{"compound": "YInAlN3", "space_group": "I4mm", "method": "PBE", "enthalpy of formation [eV per atom]": -0.7}